First-principles data

According to PBEsol, the band of the symmetric Si-H stretch of SiH3 bonded to Si (2 modes per cell) at the reacting site after the step Si2H6(g) → SiH3* + SiH3* (at an adatom and the nearest rest atom (bare Si and bare Si)) on clean Si(111)-2×2 with adatoms (lateral cell size 1.5 nm²) (remark: not checked against measurements; the product may have lower forms; rough, from few k-points) has a sum of the two in-plane components of the infrared intensity per cell of 6.6 km/mol.